Calculated properties

r2SCAN meta-GGA gives the non-polar Pbcn phase of HfO2 with 6.25% of the cations replaced by Gd and 1.56% of the O sites vacant for charge compensation (coherent with the (111) plane of the polar phase at +2% biaxial strain, in its own most stable orientation, one SQS supercell (Hf30Gd2O63)) (remark: not checked against measurements) a shortest axis of the pseudocubic unit cell of 5.045 Å, an intermediate pseudocubic lattice parameter of 5.223 Å and a longest pseudocubic lattice parameter of 5.535 Å.